DFT results

When an AlNi2La2(001) slab (C2/c) (La termination above 2 Ni) is calculated with r2SCAN, the work function is 2.19 eV. When an Al4CoMn3(104) slab (P4/mmm) (Al4CoMn3 termination above Al4CoMn3) is calculated with r2SCAN, the work function is 4.69 eV. When a Sc4SbS3(10-11) slab (P63/mmc) (Sb (out of ScSb) termination above Sc (out of ScSb), Sc, Sc, S, S, ScS, ScSb, S, Sc (out of ScSb) and Sc) is calculated with r2SCAN, the work function is 3.36 eV. We ran r2SCAN on a GaSc3C(111) slab (Pm-3m) (C termination above Sc3Ga) and found that its work function is 4.74 eV. We ran r2SCAN on a FeSi-type ruthenium monosilicide(111) slab (Ru termination above 3 Si) and found that its work function is 4.68 eV. We ran r2SCAN on an InCa2N(010) slab (Cmcm) (Ca termination above N) and found that its work function is 3.04 eV. We ran r2SCAN on a Zr2Sc6O(001) slab (C2/m) (a half layer of O termination above 2 Sc) and found that its work function is 3.44 eV. We ran r2SCAN on a GaPt5P(100) slab (P4/mmm) (Pt3P termination above Pt2Ga) and found that its work function is 5.39 eV. We ran r2SCAN on the (001) surface of Ba2Ag3AlSn4 (P-4m2) (ending in half a plane of Ba over Sn) and found that its work function is 2.41 eV. When a Ta5S8(10-11) slab (P63/mmc) (a half layer of S termination above Ta, 2 S, 2 S and 4 Ta) is calculated with r2SCAN, the work function is 4.97 eV. We ran r2SCAN on a ZnCr3S6O24(0001) slab (R3) (Zn termination above 3 O) and found that its work function is 8.14 eV. When a Zn3Ni2La4(10-1) slab (P2/m) (a half layer of Zn termination above La) is calculated with r2SCAN, the work function is 3.29 eV.